First-principles data

ZrSc2N3 in P-3m1; DFT-r2SCAN; magnetic moment 0.00 μB/atom
WMo2Te6 in P-6m2; HSE06+D3; magnetic moment 0.00 μB/atom
ZrInSe2 in P-3m1; DFT-r2SCAN; magnetic moment 0.00 μB/atom
Na2WS4 in I-42m; DFT-r2SCAN; magnetic moment 0.00 μB/atom
ReWLu in Imma; DFT-r2SCAN; magnetic moment 0.00 μB/atom
Rh3Os4B4 in Fmmm; DFT-PBE; magnetic moment 0.00 μB/atom
Sr2(C2HO4)2(C2O4)·2H2O in P2_1/c; DFT-r2SCAN; magnetic moment 0.00 μB/atom
CuPH in P4/nmm; DFT-PBEsol; magnetic moment 0.00 μB/atom
GaTeCl in Pmn21; r2SCAN+D4; magnetic moment 0.00 μB/atom
Cu3PSe4 (copper selenophosphate) in Pmn2_1; DFT-HSE06; magnetic moment 0.00 μB/atom
Mg7SrP in I4mm; DFT-PBEsol; magnetic moment 0.00 μB/atom
CdBeSiP4 in I-4; r2SCAN+rVV10; magnetic moment 0.00 μB/atom
Be2TaB3 in P3m1; DFT-PBEsol; magnetic moment 0.00 μB/atom
BiCaO2Cl in Cmcm; DFT-r2SCAN; magnetic moment 0.00 μB/atom
TaTiO4 in Cmmm; r2SCAN+rVV10; magnetic moment 0.14 μB/atom
Mo3VLiO12 in P1; r2SCAN+rVV10; magnetic moment 0.00 μB/atom